DFT results

| formula | space group | theory | remark | result |
|---|---|---|---|---|
| tetragonal ordered Al<sub>0.8</sub>Ga<sub>0.2</sub>As | I-4, tetragonal | PET-OMat-S (machine-learned potential) | - | lowest Γ-point phonon frequency excluding acoustic modes (imaginary reported as negative) 100.4 1/cm |
| Co4Au5In | P4/mmm | PBEsol+DMFT | - | largest lasting magnetic moment of any d shell in the paramagnetic regime 1.774 μB; maximum instantaneous local moment of a d shell 1.920 μB |
| cubic BiCaNaO<sub>6</sub>Ti | F-43m, cubic | HSE06 hybrid DFT | - | calculated density 5.524 g/cm^3; average nearest-neighbor distance 2.115 Å; cell length a 7.938 Å; average of the 12 shortest interatomic distances from the Ca site 2.807 Å |
| tetragonal AlNb<sub>2</sub>Rh<sub>2</sub>Sb | I-42d, tetragonal | MS0 | doubtful | average electron effective mass 0.19 mₑ |